First-principles data

compound & space group & system & method & remark & result \\
\hline
β-Si$_{3}$N$_{4}$ & P6$_{3}$/m & Fe$_{\mathrm{i}}$, charge +1, spin 3/2, about S6 symmetry, nucleus: Fe with 6 N at 2.44 Å, part of the defect and with the most spin & HSE06 & transition-metal guests' couplings missed their lab check; the orbital term is left out, and may be large & smallest-magnitude eigenvalue of the iron-57 hyperfine A-tensor -16.9 MHz; ⁵⁷Fe hyperfine principal value of intermediate magnitude -16.9 MHz; ⁵⁷Fe HFC tensor eigenvalue of greatest magnitude -18.0 MHz; core-polarization contribution to the ⁵⁷Fe isotropic hyperfine coupling constant -31.2 MHz \\
initially bare monoclinic HfO2(-111), after replacing 3.1 O per nm² by 2 F each & - & reaction O(surface) + F2(g) → 2 F(surface) + 1/2 O2(g), 1.31 nm² cell & r²SCAN+rVV10 & not checked against measurements & average reaction energy from zero to this coverage -5.53 eV \\
clean (0001) surface of ruthenium & - & reaction HfCp2Cl2 → C10H9Cl2Hf* + H* (by C-H scission; HfCp2Cl2 = dichlorobis(cyclopentadienyl)hafnium), 1.01 nm² supercell & RPBE//r²SCAN+rVV10 & not checked against measurements; other bonds change too & reaction energy to the adsorbed products relative to the separated reactants (annealed surface) 0.67 eV \\
bare NiAl (110) substrate & - & F atom (bonded to 2 Al of the surface) of reacted SF4 (split into S (on Al and Ni), 2 × F (on Al and Ni) and 2 × F (on Al)), areal coverage of 1.08 per square nanometer & r²SCAN on r²SCAN+rVV10 geometries & other products may be lower & F Bader charge (ground state) -0.91 e; net Bader charge of the core-ionized fluorine atom, core-hole charge included -0.14 e; Bader electrons gained by the adsorbate upon core-hole creation (overestimates the charge transfer) 0.29 \\
Si in place of one Mo atom 0.7 Å below the Mo(111) surface & - & - & rev-vdW-DF2 & - & height h of Si above the top atoms of the bare surface -0.74 Å; off-center displacement of Si 0.01 Å; nearest-neighbor Si–Mo distance 2.67 Å; Bader charge on Si -0.52 e; greatest distance moved by a host atom 0.06 Å \\
the gas-phase reaction HfI4 + C6H5OH → Hf(OC6H5)I3 + HI & - & second reactant: a molecular model of a phenolic hydroxyl; surface modeled: an oxidised carbon mask, or a resist & PBE0-D3(BJ)//ωB97X-D3(BJ) & not checked against measurements & ΔH$_{rxn}$ at 298 K -10.5 kJ mol⁻¹ \\
an O vacancy in amorphous In-Zn oxide (In:Zn = 1:5) & - & 150-atom sample no. 1 & r²SCAN + transition-state theory & a learned potential made the glass; not checked against measurements; corrected for the glass's own relaxation & activation energy of diffusion for the defect in the +2 charge state, 100–400 °C 1.05 eV; log10 of the Arrhenius prefactor of the diffusivity in cm²/s for charge +2 between 100 and 400 °C -0.5 \\
Y-doped wurtzite Al$_{0.67}$Sc$_{0.33}$N with Y on 8.33% of cation sites & - & single-domain (0001) epitaxial film, +3% biaxial strain, alloy modeled by one Al$_{28}$Sc$_{16}$Y$_{4}$N$_{48}$ SQS & LDA & not checked against measurements & piezoelectric tensor component e$_{31}$ -0.96 C/m²; piezoelectric tensor component e$_{15}$ -0.11 C/m²; effective e$_{31}$ of a clamped film -6.98 C/m² \\